DFT results

crystal	symmetry	functional	K0 [GPa]
Co2Mn2GeSi	Pmc21	DFT (r2SCAN)	164
FeMo4B3	I4/mcm	DFT (r2SCAN)	297
Mg3Si2	C2/c	DFT (r2SCAN)	54
K3DyAs2S8	C2/c	r2SCAN+rVV10	20
Rb2CoI4	P21/m	r2SCAN+U+rVV10	12
Sn2La6CO	Fm-3m	DFT (r2SCAN)	70
La3FeAlS7	P63	DFT (r2SCAN)	60
TaMn2Te6	C2/m	r2SCAN+rVV10	33
PtCuS2	Pmna	DFT (r2SCAN)	106
Ca3SiP4	Pnma	DFT (r2SCAN)	54
InPt2Ba2	C2/c	DFT (r2SCAN)	58
Zn5Ni4	I4/mmm	DFT (r2SCAN)	157
SrGeSe2	Pmc21	r2SCAN+rVV10	43
Sc5Bi3N	P63/mcm	DFT (r2SCAN)	71
IrLa4Si3	Pmm2	DFT (r2SCAN)	69
In2AuSr	Cmcm	DFT (r2SCAN)	52